Simulation summary

When an O vacancy close to the o-HfO2(100)/a-SiO2 heterointerface (4.5 Å on the HfO2 (orthorhombic) side of interface 2, site bonded to 3 hafnium atoms) is calculated with DFT-HSE06 (remark: one site in one model; a metastable level; this method missed its lab check), the position of the 0/-1 level above the valence-band top of orthorhombic HfO2 is 5.34 eV, the (0/-1) CTL below the CBM of orthorhombic HfO2 is 0.69 eV, the (0/-1) charge transition level above the VBM of amorphous SiO2 is 5.74 eV, the E_c − E(0/-1), amorphous SiO2 is 1.73 eV, the position of the -1/-2 level above the valence-band top of orthorhombic HfO2 is 5.33 eV and the (-1/-2) CTL below the CBM of orthorhombic HfO2 is 0.70 eV.